Calculated properties

## Ga₃Al₅P₈ (space group P3m1), O_P (next to 2 Al and 2 Ga), site fraction 1/16
PBEsol results
remark: doubtful: the moment doesn't fit the electron count, so bands are partly filled on this k-mesh
net spin moment of the cell: 0.557 μB
largest spin moment on one atom: 0.073 μB